1. chlorinated m-HfO2(-111) with 2.3 terminal Cl and 6.9 bridging Cl per nm², one impact of a neutral 15 eV Ar atom, incident along the normal, aimed at a point 0.1 Å from the highest atom, which is Cl, on a line that passes 0.07 Å from Cl 2.1 Å above the top and 0.70 Å from Hf 0.2 Å below the top, slab at 0 K, depths below the host's highest atom, negative above it: r2SCAN molecular dynamics (remark: the total energy wasn't well conserved; one trajectory, not a mean) gain in potential energy (at 1.3 fs) 0.00 eV, gain in potential energy (at 8.9 fs) 0.09 eV, gain in potential energy (at 16.6 fs) 1.14 eV, gain in potential energy (at 26.1 fs) 6.82 eV, gain in potential energy (at 29.8 fs) 7.93 eV, gain in potential energy (at 64.9 fs) 4.75 eV
2. pristine Cu(111) after an uptake of 9.1 H atoms nm⁻², recoil ejection of H from the surface, T = 0 K, cell area A = 0.66 nm², E_recoil = 2.72 eV, outward and ⊥ surface, outermost H bound to 3 substrate Cu atoms, single trajectory: r2SCAN molecular dynamics gain in potential energy (at 2.44 fs) 0.54 eV, gain in potential energy (at 5.41 fs) 1.55 eV, gain in potential energy (at 9.9 fs) 2.27 eV, gain in potential energy (at 15.67 fs) 2.49 eV